First-principles data

tetragonal Hf₂ZrNbO₈ (space group P4̄m2), biaxially strained by +0.5% in the (110) plane
functional: PBEsol
lattice constant a: 3.561 Å
lattice constant c: 10.24 Å
density: 8.556 g/cm³
mean distance to the nearest neighbour: 2.056 Å
shortest distance from O to its first shell of neighbours: 2.039 Å
longest distance from O to its first shell of neighbours: 2.615 Å

Pd5NiGe3 (space group Amm2), -2.4% biaxial strain in the (001) plane
functional: r2SCAN
lattice constant a: 3.444 Å
lattice constant b: 11.17 Å
lattice constant c: 6.697 Å
density: 10.43 g/cm³
mean distance to the nearest neighbour: 2.445 Å
shortest distance from Ni to its first shell of neighbours: 2.378 Å